Within r²SCAN+rVV10, Ba6Au2Zn (Fmmm) is found to have a mean Bader charge (Ba) of 0.79 e, a mean Bader charge (Au) of -1.68 e and a mean Bader charge (Zn) of -1.35 e.

Within DFT (r2SCAN), Hf6In2Al (P-62m) is found to have a mean Bader charge (Hf) of 0.73 e, a mean Bader charge (In) of -1.43 e and a mean Bader charge (Al) of -1.50 e.

Sr2CuF6 (I4/mmm) was studied in r²SCAN+U, where its mean Bader charge (Sr) equals 1.74 e, its mean Bader charge (Cu) equals 1.42 e and its mean Bader charge (F) equals -0.82 e.

Ca2Cu3Ga4Si (P-4m2) was studied in DFT (r2SCAN), where its mean Bader charge (Ca) equals 1.39 e, its mean Bader charge (Cu) equals -0.51 e, its mean Bader charge (Ga) equals -0.20 e and its mean Bader charge (Si) equals -0.44 e.

Within DFT (r2SCAN), Sc2IrSi3 (Cm) is found to have a mean Bader charge (Sc) of 1.55 e, a mean Bader charge (Ir) of -2.31 e and a mean Bader charge (Si) of -0.26 e.

Within DFT (r2SCAN), Pd3AuGa4 (R3) is found to have a mean Bader charge (Pd) of -0.51 e, a mean Bader charge (Au) of -0.71 e and a mean Bader charge (Ga) of 0.56 e.

ScHf2Al3 (Imma) was studied in DFT (r2SCAN), where its mean Bader charge (Sc) equals 1.25 e, its mean Bader charge (Hf) equals 0.60 e and its mean Bader charge (Al) equals -0.82 e.

Within DFT (r2SCAN), niobyl phosphate (Pna21) is found to have a mean Bader charge (Nb) of 3.02 e, a mean Bader charge (P) of 3.93 e and a mean Bader charge (O) of -1.39 e.

antimony (Cmce) was studied in r²SCAN+rVV10, where its mean Bader charge (Sb) equals 0.00 e.

Within DFT (r2SCAN), Na2LiSc3Se6 (C2/m) is found to have a mean Bader charge (Na) of 0.86 e, a mean Bader charge (Li) of 0.92 e, a mean Bader charge (Sc) of 1.82 e and a mean Bader charge (Se) of -1.35 e.

Within DFT (r2SCAN), FePd4Au3 (P4/mmm) is found to have a mean Bader charge (Fe) of 0.91 e, a mean Bader charge (Pd) of -0.08 e and a mean Bader charge (Au) of -0.19 e.

scheelite-type neodymium(III) arsenate was studied in DFT (r2SCAN), where its mean Bader charge (Nd) equals 2.33 e, its mean Bader charge (As) equals 2.86 e and its mean Bader charge (O) equals -1.30 e.